Computed values

We ran r2SCAN on Sc2N4S (Fd-3m) and found that its average volume per atom is 10 Å³ per atom. We ran r2SCAN on ordered Ta1.5Nb1.5Ga (R32, No. 155) and found that its mass density is 11.60 g/cm3, its energy relative to the most stable decomposition products is 105 meV/atom, its cohesion energy is 6.29 eV per atom and its density of states at the Fermi energy is 1.43 per eV per atom. We ran r2SCAN on CuAgGeSe3 (Cc, No. 9) and found that its shear elastic modulus is 21 GPa and its modulus of elasticity is 56 GPa. We ran r2SCAN on Zn2CoMn (Immm, No. 71) and found that its r2SCAN full-QHA average linear CTE at room temperature is 15.3 ppm/K, its proportion of the positive part of the thermal expansion coefficient α at room temperature cancelled by phonons with Grüneisen parameter γ < 0, from the r2SCAN functional is 1 % and its abs(mean αL − 21 × 10⁻⁶/K) at room temperature (r²SCAN) is 6.9 ppm/K. When PbCs2SbF (R3m, No. 160) is calculated with r2SCAN+rVV10, the net magnetization is 0.0 Bohr magnetons per atom. When a (1 0 -2) slab of Cu2NaSiS2F3 (P2, No. 3) is calculated with r2SCAN, the specific surface energy is 0.4 J m⁻². We ran r2SCAN on TiVFe4Si2 (P4/mmm) and found that its mass density is 7.03 g/cm3, its energy relative to the most stable decomposition products is 20 meV/atom, its cohesion energy is 5.09 eV per atom and its density of states at the Fermi energy is 0.38 per eV per atom. When SnLi2Se2Cl2 (R-3m, No. 166) (gap: own, wavelength: 193, period: 100, width: 30, height: 150) is calculated with Meep, on r2SCAN, the wire-grid polarizer extinction ratio at 193 nm is 24.9 dB and the wire-grid polarizer transmittance at 193 nm is 28 %. We ran r2SCAN on Mn6Cu2LiTe9 (Pmmn, No. 59) and found that its calculated band gap Eg is 0.0 eV. We ran PBEsol on InSnF6 (R-3) and found that its net magnetization is 0.0 Bohr magnetons per atom. We ran an optimally tuned hybrid (PBE-based, with a spin-orbit correction) on ordered Sr0.5Ca0.5O (R-3m, No. 166) and found that its calculated optimally tuned hybrid-functional separation between the lowest direct gap and the fundamental gap is 0.26 eV. We ran r2SCAN on Os2IrB6 (Cmcm) and found that its formation energy from the elements is -0.1 eV per atom.